Crystal, Symmetry, Functional, Result, experiment
Ag2 Be1 Se4 Sn1, No. 82, r2SCAN+rVV10, theoretical density 5.68 g cm⁻³; energy relative to the most stable decomposition products 15 meV per atom; cohesive energy per atom 3.50 eV/atom, -
Cr2 Ra3 Se6, No. 167, r2SCAN meta-GGA, theoretical density 6.64 g cm⁻³; energy relative to the most stable decomposition products 19 meV per atom; cohesive energy per atom 4.00 eV/atom, -
Cu1 In1 S1 Se1, No. 9, r2SCAN meta-GGA, theoretical density 5.26 g cm⁻³; energy relative to the most stable decomposition products 2 meV per atom; cohesive energy per atom 3.54 eV/atom, -
Al1 K1 Te2, No. 140, r2SCAN+rVV10, theoretical density 4.21 g cm⁻³; cohesive energy per atom 3.37 eV/atom, -
Cr5 Si1, No. 65, r2SCAN meta-GGA, theoretical density 6.50 g cm⁻³; energy relative to the most stable decomposition products 44 meV per atom; cohesive energy per atom 3.75 eV/atom; density of states at the Fermi level 0.78 per eV per atom, -
Be2 Co7 Tb3, No. 166, r2SCAN meta-GGA, theoretical density 8.97 g cm⁻³; energy relative to the most stable decomposition products 15 meV per atom; density of states at the Fermi level 0.62 per eV per atom, -
Mg2 Tl1, No. 189, r2SCAN meta-GGA, theoretical density 6.12 g cm⁻³; energy relative to the most stable decomposition products -5 meV per atom; cohesive energy per atom 1.90 eV/atom; density of states at the Fermi level 0.34 per eV per atom, "Mg2 Tl1 (Fe2P type, P-62m): density = 6.05 g/cm³ (powder, X-ray density)"
Cd(OH)2, P-3m1, r2SCAN+D4, theoretical density 4.97 g cm⁻³; energy relative to the most stable decomposition products -24 meV per atom, density = 4.79 g/cm³ (hexagonal)
Be2 Ge1 Sb4 Sn1, No. 82, r2SCAN meta-GGA, theoretical density 5.40 g cm⁻³; energy relative to the most stable decomposition products 14 meV per atom; cohesive energy per atom 3.12 eV/atom, -
Mg1 Nb2 O8 Zr1, No. 3, r2SCAN meta-GGA, theoretical density 5.11 g cm⁻³; energy relative to the most stable decomposition products 20 meV per atom; cohesive energy per atom 6.74 eV/atom, -
Heusler Co₂MnGa, -, r2SCAN meta-GGA, theoretical density 8.80 g cm⁻³; energy relative to the most stable decomposition products 1 meV per atom; cohesive energy per atom 4.10 eV/atom; density of states at the Fermi level 0.60 per eV per atom, -
Ni7 Ti6, No. 139, r2SCAN meta-GGA, theoretical density 6.79 g cm⁻³; energy relative to the most stable decomposition products 52 meV per atom; cohesive energy per atom 5.03 eV/atom; density of states at the Fermi level 0.78 per eV per atom, -